Task: estimate the GGA-PBEsol result for Cs5Sr2Sb3 [I4/mmm].
Answer: C13 9.39 GPa, C33 24.61 GPa, C44 8.12 GPa, ν (Hill average) 0.262, speed of sound (longitudinal, polycrystalline) 2.523 km/s and aggregate shear-wave velocity VS 1.433 km/s